Calculated properties

DFT-LDA gives orthorhombic ordered Ge1.5Si1.5N4 (space group Imm2) (under biaxial strain of +3% in the (001) plane, other dimensions fixed) a calculated VBM–CBM gap of 1.78 eV.
rVV10 gives PtNi3Ge2Si2 (space group P4mm) (-3% biaxial strain in the (001) plane, other dimensions held) a calculated VBM–CBM gap of 0.00 eV.